Crystal	Space group	Functional	Remark	Calculated band gap [eV]
trigonal Mn3Cr2V4	P-3m1	DFT-r2SCAN	-	0.00
monoclinic PuCu5Br12	C2/m	r2SCAN+U+rVV10	-	0.00
monoclinic C14H14Cl2N4O4	P21/c	DFT-HSE06	-	2.97
monoclinic PtPd3Te	C2/m	DFT-HSE06	-	0.00
K3Sm3HfS8	R-3m	r2SCAN+rVV10	4f levels left out	2.21
monoclinic NpAcK2S4	P2/m	DFT-HSE06	-	1.89
hexagonal Pd6ScSi4	P-6m2	DFT-r2SCAN	-	0.00
monoclinic BiTl5S4	C2/m	DFT-HSE06	-	0.84
tetragonal AlZn4Ag3Ba2	P-4m2	DFT-r2SCAN	-	0.00
rhombohedral NbHTeS	R3m	DFT-HSE06	-	1.66
Al2B12H12	Fm-3	DFT-r2SCAN	-	3.54
Ce4GaSbS9	Aea2	DFT-r2SCAN	-	0.62
rhombohedral K2WO8	R-3c	DFT-r2SCAN	-	2.94
monoclinic NiAsF	P21	DFT-HSE06	-	0.69
trigonal Tl9Pd13	P-3m1	DFT-r2SCAN	-	0.00
Cs2CuNbS4	Fddd	DFT-HSE06	-	2.66
orthorhombic Zn9Au2Mg3	Immm	DFT-r2SCAN	-	0.00
MgMnSnF6	P312	DFT-HSE06	-	4.51
tetragonal Sn4Cu3PdLa2	P-4m2	DFT-r2SCAN	-	0.00
orthorhombic gadolinium molybdate	-	DFT-HSE06	-	5.10
FrZnAmSe3	Cmcm	DFT-HSE06	-	1.08
rhombohedral In2CaBaCl6	R3	DFT-HSE06	-	4.02
hexagonal Ca3Mn(SO4)2(OH)6·3H2O	P63/mmc	DFT-HSE06	-	4.63
monoclinic Ba3Si3ON5Cl	Cc	DFT-HSE06	-	2.78
monoclinic Ni3Ta2Cs3S8	C2	DFT-HSE06	-	2.18
Cr3NiRh4	I4/mmm	DFT-r2SCAN	-	0.00
monoclinic TiNaFr2F6	C2/m	DFT-HSE06	-	3.22
triclinic Cu4OF6	P1	DFT-HSE06	-	4.12
tetragonal CaRaGe	P4/nmm	DFT-HSE06	-	0.48
monoclinic Na3LiC2O6	C2/m	DFT-HSE06	-	6.29
monoclinic Er2HoLi3Se6	C2/m	DFT-r2SCAN	4f levels left out	2.02
monoclinic La2BaGe2S8	Cc	DFT-HSE06	-	3.41